First-principles data

## YCrPt6 (#123)
HSE12s results
computed VBM–CBM gap: 0.0 eV